DFT results

BePbHgSe$_3$ (Cm) by TM => hole mass (harmonic mean over directions) 0.719 m_e